Calculated properties

Amm2 KNbO3(010) on I-42d CuInSe2(110) by r2SCAN+rVV10 => W_sep 0.841 J m-2, shortest nearest-neighbour distance across the interface 2.21 Å, interface dipole -0.767 eV
Ru(0001) on Ta2C(01−12) (anti-CdI2 structure) by r2SCAN+rVV10 => W_sep 4.49 J m-2, work of adhesion W_ad (at most 2γ_metal) 4.49 J m-2, Young–Dupré contact angle 67.4 °, interfacial spacing d 1.92 Å
rhombohedral BaSiF6(10-10)/tetragonal Sr4P2O(001) interface by r2SCAN+rVV10 => W_sep 0.464 J m-2, shortest nearest-neighbour distance across the interface 2.44 Å, interface dipole 0.569 eV
orthorhombic Ca2Sn(001)/hexagonal AlN(11-20) interface, coincidence cell 2 by r2SCAN+rVV10 => W_sep 1.26 J m-2, shortest nearest-neighbour distance across the interface 2.20 Å, interface dipole -0.497 eV
Sr(001) in contact with Nb2C(01−12) by r2SCAN+rVV10 => W_sep 1.45 J m-2, work of adhesion W_ad (at most 2γ_metal) 0.837 J m-2, Young–Dupré contact angle 0 °, interfacial spacing d 2.30 Å
R-3m PtCoO2(0001) on Fm-3m TiC(100), fit 2 by r2SCAN+rVV10 => W_sep 4.71 J m-2, shortest nearest-neighbour distance across the interface 2.12 Å, junction contact potential 0.934 eV
tetragonal ZnGeAs2(110)/cubic SrN2O6(110) interface by r2SCAN+rVV10 => W_sep 0.220 J m-2, shortest nearest-neighbour distance across the interface 2.33 Å, interface dipole 0.379 eV
cubic YN(100)/hexagonal ZnO(11-20) interface by r2SCAN+rVV10 => W_sep 1.35 J m-2, shortest nearest-neighbour distance across the interface 2.04 Å, interface dipole -1.51 eV
orthorhombic CsCuO(100)/HfO2(010) (Pbca) interface, coincidence cell 2 by r2SCAN+rVV10 => W_sep 1.18 J m-2, shortest nearest-neighbour distance across the interface 2.00 Å, interface dipole -2.41 eV
cubic NbRh3(100)/cubic TiN(100) interface, coincidence cell 2 by r2SCAN+rVV10 => W_sep 2.74 J m-2, shortest nearest-neighbour distance across the interface 2.10 Å, junction contact potential 1.92 eV
cubic BaO(100)/tetragonal BaZrN2(001) interface by r2SCAN+rVV10 => W_sep 0.501 J m-2, shortest nearest-neighbour distance across the interface 2.83 Å, interface dipole -0.130 eV
TiO2(100) (P4_2/mnm)/cubic CrN(100) interface by r2SCAN+rVV10 => W_sep 1.62 J m-2, shortest nearest-neighbour distance across the interface 1.93 Å, interface dipole 1.53 eV
orthorhombic LaInO3(001)/cubic BAs(110) interface by r2SCAN+rVV10 => W_sep 2.45 J m-2, shortest nearest-neighbour distance across the interface 1.44 Å, interface dipole -2.71 eV
cubic Mg2Sn(111)/tetragonal Ba2ZnN2(001) interface by r2SCAN+rVV10 => W_sep 1.20 J m-2, shortest nearest-neighbour distance across the interface 1.98 Å, interface dipole 2.08 eV
hexagonal Cr2AlC(0001)/cubic ZrO2(111) interface by r2SCAN+rVV10 (remark: this method failed a lab check: work of separation) => W_sep 2.20 J m-2
cubic Ac(111)/hexagonal TaB2(0001) interface by r2SCAN+rVV10 => W_sep 3.20 J m-2, shortest nearest-neighbour distance across the interface 2.68 Å, junction contact potential -3.20 eV
cubic TiN(100)/tetragonal YPO4(110) interface by r2SCAN+rVV10 (remark: this method failed a lab check: work of separation) => W_sep 0.809 J m-2
monoclinic CuAl(001)/hexagonal Ru(0001) interface, coincidence cell 4 by r2SCAN+rVV10 => W_sep 3.86 J m-2, shortest nearest-neighbour distance across the interface 2.40 Å, junction contact potential -1.14 eV
trigonal Cs2PtC2(10-10)/monoclinic B4C(010) interface by r2SCAN+rVV10 => W_sep 0.358 J m-2, shortest nearest-neighbour distance across the interface 3.23 Å, interface dipole -2.78 eV
Cu(111) in contact with LaOBr(001) by r2SCAN+rVV10 (remark: this method failed a lab check: a work of adhesion's change between two substrates) => W_sep 0.420 J m-2, work of adhesion W_ad (at most 2γ_metal) 0.417 J m-2, Young–Dupré contact angle 141 °
orthorhombic Cs2S(001)/cubic BaO(100) interface by r2SCAN+rVV10 => W_sep 0.301 J m-2, shortest nearest-neighbour distance across the interface 3.20 Å, interface dipole -0.496 eV
tetragonal Bi2O2Te(112)/cubic BAs(111)B interface by r2SCAN+rVV10 => W_sep 1.42 J m-2, shortest nearest-neighbour distance across the interface 1.30 Å, interface dipole -1.55 eV
R-3m Bi2Te3(0001) on R-3c Fe2O3(0001) by r2SCAN+rVV10 => W_sep 0.535 J m-2, shortest nearest-neighbour distance across the interface 2.68 Å, interface dipole 0.0841 eV
tetragonal Sr4P2O(001)/cubic SrSe(100) interface by r2SCAN+rVV10 => W_sep 0.522 J m-2, shortest nearest-neighbour distance across the interface 3.06 Å, interface dipole -0.341 eV